Computed values

When monoclinic ordered YSc$_{0.5}$In$_{0.5}$N$_{2}$ (No. 12) is calculated with LDA, the CBM effective mass is 0.37 m_0.